When an O atom (neighbours In at 2.04 Å (which has 5 O), In at 2.08 Å (5 O), In at 2.11 Å (5 O)) in amorphous In-Ga-Zn oxide (In:Ga:Zn = 4:1:1) (defect-free, quenched sample 2) is calculated with r²SCAN (remark: not checked against measurements; a learned potential made the glass), the initial-state O 1s binding-energy shift (relative to its element's mean in the defect-free film) is -0.13 eV.